Computed values

Crystal, Space group, System, Theory, Remark, Workfunction [eV]
Sc4FeBi, C2/c, "(001) surface, 10.3 Å film", GGA-PBEsol, -, 3.27
WIr2In, P4/mmm, "(110) surface, 8.1 Å film", r²SCAN, -, 4.68
Hf₃PdNi₂Al₃ (101̄0) surface, P6̄2m, 18.0 Å thin film, HSE12, -, 4.01
TiNb4Mo5, P4/mmm, "(110) surface, 4.5 Å film", r2SCAN+rVV10+SOC, -, 4.53
Ta₄MoVC₆ (110) surface, C2/m, 8.8 Å thin film, HSE, -, 3.70
TiCoPtGa, I-4m2, "(100) surface, 3.9 Å film", GGA-PBEsol, -, 4.41
Hf₃NbCN₂ (010) surface, Imm2, 11.3 Å thin film, vdW-DF-cx, -, 3.00
Ca₃Pt₂In₃ (101̄0) surface, P6̄2m, 6.4 Å thin film, optB88-vdW, -, 3.18
IrPdGe₂ (100) surface, Pmn2₁, 7.3 Å thin film, DFT-LDA, -, 4.91
NbRh, -, "(001) surface slab, thickness of about 11 Å, with substitution of the outermost Nb by V", r²SCAN, doubtful, 4.31
CaIr₂Zn₄ (101) surface, I4/mmm, 8.2 Å thin film, r²SCAN, -, 4.76
CoFe (110) surface, Pm3̄m, 4.0 Å thin film, TM, -, 4.86
ScZrTiAl (100) surface, P4/nmm, 8.3 Å thin film, HSE, -, 3.46
NbFe₄Pt₅ (110) surface, P4/mmm, 7.7 Å thin film, r²SCAN, -, 4.78
Ti₂NbAl₃ (100) surface, Cmmm, 9.9 Å thin film, HSE, -, 4.08
Zr2TaSi2, P4/mbm, "(100) surface, 13.7 Å film", GGA-PBEsol, -, 3.79
CaRu₂Ga₃ (110) surface, Cmcm, 6.0 Å thin film, HSE, -, 3.83
Ti4Ir3, P-1, "(010) surface, 11.5 Å film", HISS, -, 4.00
Cu₂NiO₃ (100) surface, Pmmn, 5.9 Å thin film, GGA-PBEsol, not the ground state; doubtful, 4.85
Hf₄Pd (110) surface, I4/mmm, 6.8 Å thin film, r²SCAN, -, 3.95
CoPdNi₂ (112̄0) surface, R3m, 6.4 Å thin film, GGA-PBEsol, -, 4.65
Ru₃RhPt₂ (112̄0) surface, P3m1, 4.1 Å thin film, r²SCAN, -, 4.77
Rh8Sn, I4/mmm, "(001) surface, 5.8 Å film", GGA-PBEsol, -, 5.03
W2Ga2Al7, -, "(010) film, about 12 Å thick (on the ordered crystal's own axes), with Pb for the outermost Ga", BEEF-vdW, -, 4.09
Sc₃Zn₄Al₂ (110) surface, C2/m, 7.7 Å thin film, HSE, -, 4.12
Mg₂Au₃Ag₃ (100) surface, Immm, 9.6 Å thin film, optB88-vdW, doubtful, 4.56
Ta₃W₂C₅ (001) surface, Immm, 15.5 Å thin film, r2SCAN+SOC, -, 4.54
Ba₂Mg₂ScBi₄ (001) surface, C2/m, 7.2 Å thin film, GGA-PBEsol, -, 2.99
MgAg₃ (0001) surface, P6₃/mmc, 7.1 Å thin film, r2SCAN+SOC, -, 4.25
BaMg₂Ge₂ (100) surface, I4/mmm, 4.6 Å thin film, rVV10, -, 3.09
TiRu₂Ni₃Al₄ (110) surface, P4mm, 4.2 Å thin film, GGA-PBEsol, -, 4.66
WRuCu₂Al₆ (010) surface, Amm2, 4.3 Å thin film, SOGGA, -, 4.27